First-principles data

MnCo3 (R-3m) by MEAM (force field) => frequency of the lowest Γ-point optical mode (negative values denote imaginary frequencies) 119.0 cm⁻¹
Au5Ag2 (C2/c) by DFT-PBEsol => frequency of the lowest Γ-point optical mode (negative values denote imaginary frequencies) 48.61 cm⁻¹
LaPtSbO$_6$ (P312, #149) by MACE-MPA-0+D3(BJ) (machine-learned potential) => frequency of the lowest Γ-point optical mode (negative values denote imaginary frequencies) 110.3 cm⁻¹
MgPb$_2$S$_2$Se (P3m1, #156) by DFT-PBEsol => frequency of the lowest Γ-point optical mode (negative values denote imaginary frequencies) 48.85 cm⁻¹
Co$_2$Pt$_5$Ni$_3$ (C2/m, #12) by PET-OMat-S (machine-learned potential) => frequency of the lowest Γ-point optical mode (negative values denote imaginary frequencies) 74.17 cm⁻¹
Hf$_3$Ru$_2$Ni (P4/mmm, #123) by SevenNet-0 (machine-learned potential) => frequency of the lowest Γ-point optical mode (negative values denote imaginary frequencies) 48.51 cm⁻¹
BaPt4B4 (I4/m) by PET-OMat-S (machine-learned potential) => frequency of the lowest Γ-point optical mode (negative values denote imaginary frequencies) 74.08 cm⁻¹
YScInN$_3$ (Pmmn, #59) by DFT-PBEsol => frequency of the lowest Γ-point optical mode (negative values denote imaginary frequencies) 85.39 cm⁻¹